Calculated properties

Within HSE06 on r²SCAN geometries, a Ga atom (neighbours O at 1.81, 1.82 and 1.87 Å; nearest metal In at 2.81 Å; 1.85 Å from the defect) with the most spin in its sphere at an O vacancy (charge +1; the missing O was bonded to 2 In and 1 Ga; nearest metals Ga at 1.8 Å, In at 2.1 Å, Zn at 3.3 Å, In at 3.5 Å and In at 3.7 Å) in low-density amorphous InGaZnO4 (4.75 g/cm³) (remark: a learned potential made the glass; this form is never the stable one in HSE06) is found to have a local s spin magnetization inside the PAW sphere of 0.054 electrons, a spin-up minus spin-down p occupancy of the atom's PAW sphere of 0.078 electrons and a local d spin magnetization in the PAW sphere of 0.015 electrons.